DFT results

Ta2Cr (I4/mmm), (001) surface, 19.3 Å film; r²SCAN; workfunction 4.19 eV